DFT results

- Ga₂S₂Se in Imm2, (100) slab, thickness t = 5.6 Å: HSE06@PBE VBM depth below vacuum 6.65 eV
- Ba₃N (barium nitride) in P6₃/mcm, Sr-for-Ba substitution (SrBa), substituted fraction x = 1/18: vdW-DF-C09 DOS near E_F (about ±0.4 eV) 0.630 states/eV per atom
- SnGe (tin germanide) in P3m1, Mn-for-Sn substitution (MnSn), substituted fraction x = 1/18: HSE03 total spin magnetic moment of the cell 3 μB, maximum local spin moment 4.031 μB
- w-BN: DFT-LDA lattice constant a 2.527 Å, cell parameter along the c axis 4.181 Å, D_calc 3.565 g/cm³, avg. NN distance r_NN 1.551 Å, shortest interatomic distance 1.551 Å; vs observed: a = 2.55, c = 4.213 Å (w-BN, 298 K, X-ray structural analysis), density 3.48 g/cm³ (wurtzite, 300 K)
- AlAs (aluminum arsenide), (110) slab, thickness t = 6.1 Å: r2SCAN+rVV10 VBM depth below vacuum 5.62 eV; vs observed: AlAs (F-43m): ionisation energy 6 eV
- Hf₃S₅Se in R3: DFT-LDA conduction-band effective mass 0.54 m_0
- Mg4SnGeO4Se4 in Cm: GGA-PBE (remark: doubtful: it includes the strain energy of another functional's geometry) formation energy referenced to the Cm phases of Mg₂GeO₂Se₂ and Mg₂SnO₂Se₂ -17.52 meV per atom
- AlGa₃N₃P in P3m1, neutral Al vacancy defect (VAl), 32-site supercell, all Δμ = 0 relative to the elemental phases: DFT-LDA (remark: doubtful: it includes the strain energy of another functional's geometry) energy of formation 1.42 eV
- La9Pd2Pt4 in P1: r2SCAN meta-GGA average distance d_avg from Pd to the 9 nearest atoms 3.156 Å
- Zr3Ge3N8 in R-3m, O substituting for N (next to 3 Ge and 1 Zr), 1 in 16: GGA-PBEsol ΔE_sub -2.20 eV
- WMoTe₄ (tungsten molybdenum telluride) in C2/m, nanosheet, thickness of 2 layers: HSE06@PBE VBM depth below vacuum 4.82 eV
- GeSe₂Sn in Pmc2₁, nanosheet, thickness of 3 layers: rev-vdW-DF2 orientationally averaged effective hole mass (harmonic average) 0.254 m_0
- WGeSi, (110) film, about 14 Å thick, with Pt for the outermost Ge: GGA-PBE vacuum work function 4.97 eV
- C₆Ge₂Si₇Sn in Pm: SevenNet-0 (machine-learned potential) bulk modulus 155 GPa
- InAlSb₂ (indium aluminum antimonide) in R3m, (11-20) slab, thickness t = 4.5 Å: GGA-PBEsol conduction band minimum below the vacuum level 3.84 eV
- Cu, (111) slab, thickness t = 8.4 Å: GGA-PBE DOS near E_F (about ±0.2 eV) 0.342 states/eV per atom
- C₂SiW in R3m, Al-for-Si substitution (AlSi), substituted fraction x = 1/7: DFT-LDA (remark: doubtful: it includes the strain energy of another functional's geometry) ΔE_sub 0.14 eV
- As₂GaIn₂Sb in P3m1: GGA-PBEsol lattice constant a 4.308 Å, cell parameter along the c axis 10.62 Å
- TiRuO₄ (titanium ruthenium oxide) in Cmmm: GGA-PBEsol total magnetic moment per atom 0.19 μB per atom
- ZrTi₃N₄ (zirconium titanium nitride) in C2/m, (010) slab, thickness t = 7.6 Å: GGA-PBE theoretical electronic band gap 0.00 eV
- CN₂Nb₂W in P3m1, neutral N vacancy defect (VN) (next to 6 Nb), 24-site supercell, all Δμ = 0 relative to the elemental phases: GGA-PBEsol energy of formation 4.66 eV
- Ga5N2P2As in R3m: PET-OMAD-S (machine-learned potential) ΔE_f -0.20 eV/atom
- BaGe₂MgO₈Sr₂ in P-3m1, N-for-O substitution (NO) (2-fold site), substituted fraction x = 1/16: r2SCAN+rVV10 total spin magnetic moment of the cell 1 μB, maximum local spin moment 0.592 μB
- CuO (copper oxide) in P4₂/mmc, (101) slab, thickness t = 7.7 Å: r2SCAN meta-GGA vacuum work function 5.39 eV; vs observed: CuO (C2/c): work function 5.34 eV (photoemission)
- MgZn4O5 in R3m, neutral Zn vacancy (site 2 of 4), 30-atom cell: GGA-PBEsol (remark: doubtful: the moment doesn't fit the electron count, so bands are partly filled on this k-mesh) total spin magnetic moment of the cell 1.838 μB, maximum local spin moment 0.305 μB
- α-B, (0001) slab, thickness t = 12.5 Å: r2SCAN meta-GGA vacuum work function 4.81 eV; vs observed: B (phase not stated): work function 4.5 eV (photoelectric)
- Li₉Al₄ intermetallic in P-1, (110) slab, thickness t = 13.0 Å: GGA-PBE avg. NN distance r_NN 2.700 Å, slab thickness between the outermost nuclei 12.84 Å, shortest interatomic distance 2.626 Å
- γ-CMo: PET-MAD-S 1.6 (machine-learned potential) volume per atom 10.4 Å3/atom
- B₆P in R-3m, neutral B vacancy defect (VB) (next to 5 B and 1 P), periodic cell with 28 atoms: SCAN theoretical width of the largest electronic gap close to E_F 0.688 eV, theoretical energy gap between occupied and unoccupied states 0.000 eV; vs observed: undoped B6P (boron carbide type, R-3m): band gap 3.3 eV (300 K, indirect, E perpendicular to c, optical absorption)
- HfTaB₂ (hafnium tantalum boride) in P4/mmm, (110) slab, thickness t = 9.3 Å: r2SCAN meta-GGA surface formation energy 2.29 J m-2
- BiBrI₂Sb₂ in P2₁: PBE+D3(BJ) lattice constant a 4.329 Å, b 10.15 Å, cell parameter along the c axis 9.246 Å
- GeSi in Pmma: HSE06@PBE theoretical electronic band gap 0.91 eV; vs observed: Si0.5Ge0.5 (alloy, amorphous): optical gap 1.45 eV (film, hydrogenated a-Si,Ge:H, about 50 at.% Ge, glow discharge, Tauc plot)